- FrKGaAgCl$_6$ (F$\bar{4}$3m, #216): r2SCAN formation energy from the elements -1.56 eV atom⁻¹
- hexagonal tantalum diboride: LDA formation energy from the elements -0.71 eV atom⁻¹ [experiment: formation enthalpy -209.3 kJ/mol (298 K)]
- BaNi3O4 (Cmmm): r2SCAN (remark: not the ground state) formation energy from the elements -1.48 eV atom⁻¹
- Ba$_2$Ni$_3$PtP$_8$ (P$\bar{4}$m2, #115): SevenNet-l3i5 (machine-learned potential) formation energy from the elements -0.71 eV atom⁻¹
- Ca$_2$ScAsO$_6$ (Fm$\bar{3}$m, #225): r2SCAN formation energy from the elements -2.86 eV atom⁻¹
- Sn$_2$ZrSe$_5$Te (P3m1, #156): rev-vdW-DF2 formation energy from the elements -0.62 eV atom⁻¹
- BeHgZn2S4 (beryllium mercury zinc sulfide) (R3m): r2SCAN formation energy from the elements -0.77 eV atom⁻¹
- Pb$_2$Si$_2$CGe$_3$ (Cmm2, #35): PBEsol formation energy from the elements 0.44 eV atom⁻¹
- HfRhP (Pnma, #62): HSE06 formation energy from the elements -1.47 eV atom⁻¹
- YVSe$_4$ (I4$_1$/a, #88): WC (remark: doubtful: it includes the strain energy of another functional's geometry) formation energy from the elements -0.92 eV atom⁻¹
- Co5PtNi2 (I4/mmm): HSE06 (remark: doubtful: the run may have ended in a false, metastable or unconverged electronic or spin state) formation energy from the elements -0.16 eV atom⁻¹
- NaBaCoH$_6$ (F$\bar{4}$3m, #216): RPA@r2SCAN formation energy from the elements -0.38 eV atom⁻¹
- CaLaPt$_2$Si$_4$ (Amm2, #38): optB88-vdW formation energy from the elements -0.88 eV atom⁻¹
- NaAlSiO$_4$ (I$\bar{4}$, #82), I$\bar{4}$ ordered phase, 33% dissimilar pairs: revTPSS (remark: doubtful: it includes the strain energy of another functional's geometry) formation energy from the elements -2.67 eV atom⁻¹ [experiment: NaAlSiO4 (nepheline, P63): formation enthalpy -2105.4 kJ/mol (298 K)]
- CoNi$_3$Se$_4$ (P$\bar{4}$3m, #215): MACE-MPA-0 (machine-learned potential) formation energy from the elements -0.25 eV atom⁻¹
- ordered SrZn$_{1.5}$Cd$_{2.5}$ (P$\bar{4}$m2, #115): PBEsol formation energy from the elements -0.22 eV atom⁻¹
- Cs2SiF2Br2Cl2 (Fmmm): PBEsol formation energy from the elements -2.08 eV atom⁻¹
- HgBiAsSe (R3m, #160): PET-OMAD-S (machine-learned potential) formation energy from the elements 0.01 eV atom⁻¹
- NiAgRh$_3$ (Cm, #8): r2SCAN (remark: doubtful: it includes the strain energy of another functional's geometry) formation energy from the elements 0.18 eV atom⁻¹
- MoCo2Ni (P4/mmm): MS1 formation energy from the elements 0.08 eV atom⁻¹
- ordered ZnS$_{0.5}$Se$_{0.5}$ (Cm, #8): LDA (remark: doubtful: it includes the strain energy of another functional's geometry) formation energy from the elements -0.76 eV atom⁻¹
- Ca2BiTaO6 (Fm-3m): TPSS formation energy from the elements -2.31 eV atom⁻¹
- NaAuTeSe$_2$ (C2/c, #15): PET-OMat-S+D3(BJ) (machine-learned potential) formation energy from the elements -0.35 eV atom⁻¹
- HfZr$_2$Pd$_4$Ge$_2$Si$_2$ (Immm, #71): SOGGA formation energy from the elements -0.94 eV atom⁻¹
- Y$_2$ScGaO$_6$ (R$\bar{3}$, #148): PBEsol formation energy from the elements -3.19 eV atom⁻¹
- SbGaO$_3$ (R3m, #160): RPA@r2SCAN formation energy from the elements -1.68 eV atom⁻¹
- Ti$_4$AlC$_2$S (P$\bar{6}$m2, #187): r2SCAN formation energy from the elements -1.13 eV atom⁻¹
- CrFe (Pmma, #51): mBEEF (remark: doubtful: it includes the strain energy of another functional's geometry) formation energy from the elements 0.43 eV atom⁻¹
- HfAl$_8$ (I4/mmm, #139): HSE06 formation energy from the elements -0.09 eV atom⁻¹
- W$_3$Zn$_3$O$_8$ (R$\bar{3}$m, #166): LDA (remark: doubtful: it includes the strain energy of another functional's geometry) formation energy from the elements -1.87 eV atom⁻¹
- MnCo$_2$Pt$_8$ (C2/m, #12): MS-PBEl (remark: doubtful: it includes the strain energy of another functional's geometry) formation energy from the elements -0.25 eV atom⁻¹
- ordered Zr$_{0.5}$Ti$_{0.5}$Se$_2$ (C2/m, #12): PBEsol formation energy from the elements -1.06 eV atom⁻¹